Calculated properties

Within r²SCAN, Ta2Nb2V3N7 in C2/m (+1.2% biaxial strain in the (001) plane) is found to have a longest center-to-vertex distance in the N coordination polyhedron of 2.357 angstrom and an out-of-plane strain ε_⊥ for the (001) orientation of -1.250 %. Zr2TiN3 in P-3m1 (-1.5% biaxial strain in the (0001) plane) was studied in PBEsol, where its a equals 3.101 angstrom, its unit-cell edge length c equals 7.781 angstrom, its density equals 6.978 g cm⁻³, its avg. NN distance r_NN equals 2.194 angstrom, its d_min(Ti–first shell) equals 2.142 angstrom and its longest center-to-vertex distance in the Ti coordination polyhedron equals 2.142 angstrom. Ti2IrPdSi4 in Pm (+0.75% uniaxial strain along [010]) was studied in PET-OMat-S (machine-learned potential), where its elastic strain energy equals 0.285 meV atom⁻¹ and its uniaxial normal stress (compression negative) equals 0.721 GPa. TiPtS4 in P2/m was studied in PET-OMAD-S+D3(BJ) (machine-learned potential), where its E_f equals -0.93 eV atom⁻¹. MgZnW2O8 in P2 (-2.4% uniaxial strain along [001]) was studied in PBEsol, where its electron effective mass m* equals 1.47 m₀. Within PBEsol, CsGeBrI2 in P4/mmm is found to have an incompressibility of 23 GPa. Within GLLB-SC, tetragonal PbTiO3 (+0.75% uniaxial strain along [110]) is found to have a calculated VBM–CBM gap of 3.40 eV. Y3Sc2AlN6 in P2/m was studied in PBEsol, where its average volume per atom equals 12.6 Å^3/atom. Within PBE+D3(BJ), ZrWAg2S4 in P3m1 (at 1 GPa) is found to have a calculated VBM–CBM gap of 0.00 eV. GaAlN2 in Cm was studied in PBE (remark: doubtful: it includes the strain energy of another functional's geometry), where its E_f equals -0.91 eV atom⁻¹. Within HSE06, a sheet of GeBiSbTe4 (+3% uniaxial strain along a shortest lattice vector) (remark: doubtful) is found to have an EA of 4.44 eV. Within PBEsol, FeCl2 in C2/m (+1.5% biaxial strain in the (001) plane) (remark: not the ground state; doubtful) is found to have a density of electronic states g(E) within roughly 0.4 eV on either side of the Fermi level of 1.016 states/eV per atom. LiCu3V2F12 in Cmmm was studied in PBE+U, where its net magnetic moment μ equals 0.11 Bohr magnetons per atom. InGa3N4 in P-43m was studied in PBE, where its E_f equals -0.28 eV atom⁻¹. Sr2MgPb2O7 in P-42_1m was studied in LAK (remark: doubtful), where its direction-averaged hole mass m_h (harmonic mean) equals 1.341 m₀. Within HSE06@PBE, LaLuAl2O6 in P-3m1 (+2.25% biaxial strain in the (11-20) plane, other dimensions held) is found to have a calculated VBM–CBM gap of 4.87 eV. HfSnO4 in P2_1/m (P21/m order with 40% unlike pairs) was studied in SevenNet-l3i5 (machine-learned potential), where its average volume per atom equals 12.0 Å^3/atom. Experimentally, Cu3Zn (phase not stated) has a formation enthalpy of -30.1 kJ/mol, or -0.0781 eV/atom (298 K). Within MS2, Cu3Zn in R-3m (remark: doubtful: it includes the strain energy of another functional's geometry) is found to have an E_f of -0.02 eV atom⁻¹. TaWCo6 in P-6m2 (-1% uniaxial strain along [0001]) was studied in PBEsol, where its a equals 5.081 angstrom, its unit-cell edge length c equals 4.025 angstrom, its density equals 13.25 g cm⁻³, its avg. NN distance r_NN equals 2.453 angstrom, its d_min(W–first shell) equals 2.520 angstrom and its longest center-to-vertex distance in the W coordination polyhedron equals 2.542 angstrom. CrW3C2N2 in Fmm2 (-1.2% biaxial strain in the (001) plane) was studied in WC, where its calculated VBM–CBM gap equals 0.00 eV. Ga3AlP4 in Cm (+2% biaxial strain in the (010) plane, other dimensions held) was studied in PBEsol, where its calculated direct band gap equals 1.492 eV. Within HSE06, BiScO3 in R3c is found to have a calculated direct band gap of 4.319 eV. Within r²SCAN, AgCuIn2Se4 in Ama2 (remark: doubtful: it includes the strain energy of another functional's geometry) is found to have a total energy with respect to the I-4-ordered phase of 43.91 meV atom⁻¹. Within PBE, SrHfSb2Se2 in P4mm is found to have an E_f of -0.97 eV atom⁻¹. RuBiFe2O6 in R3 was studied in PET-OMat-S (machine-learned potential) (remark: not the ground state), where its Hill shear modulus equals 39.45 GPa, its aggregate Young's modulus Y (VRH) equals 107.2 GPa, its c11 equals 217.3 GPa, its c12 equals 124.0 GPa, its c13 equals 92.75 GPa and its c33 equals 136.9 GPa. Experimentally, TaAl (phase not stated) has a formation enthalpy of -19.2 kcal/mol, or -0.416 eV/atom (298 K). Within PET-MAD-S 1.6 (machine-learned potential), TaAl in R-3m is found to have an E_f of -0.15 eV atom⁻¹. Within LDA, CdSnGe2O7 in C2 (-2.4% biaxial strain in the (001) plane, other dimensions held) is found to have a direction-averaged hole mass m_h (harmonic mean) of 2.463 m₀, an elastic strain energy of 12.51 meV atom⁻¹ and a mean in-plane stress (negative in compression) of -6.840 GPa. Within PET-OMat-S (machine-learned potential), Pb3Ga8 in Immm (remark: without LO-TO splitting) is found to have a maximum zone-center phonon frequency (no LO-TO splitting) of 220 cm^-1. Ni3Ag2CuSn2 in Pm (+1.5% biaxial strain in the (010) plane) was studied in r²SCAN, where its density of electronic states g(E) within roughly 0.2 eV on either side of the Fermi level equals 0.467 states/eV per atom, its elastic strain energy equals 3.439 meV atom⁻¹ and its mean in-plane stress (negative in compression) equals 2.547 GPa. Within PBE+D3, cubic Rb3Bi in Fm-3m (-0.75% uniaxial strain along [111]) is found to have an average volume per atom of 46.1 Å^3/atom. Ba2ZrTiO6 in P4/mmm (+2.4% biaxial strain in the (001) plane) was studied in PBE (remark: doubtful), where its direction-averaged hole mass m_h (harmonic mean) equals 1.384 m₀. Al2PAs in P3m1 (-0.75% biaxial strain in the (0001) plane) was studied in HSE06@PBE, where its calculated direct band gap equals 2.966 eV.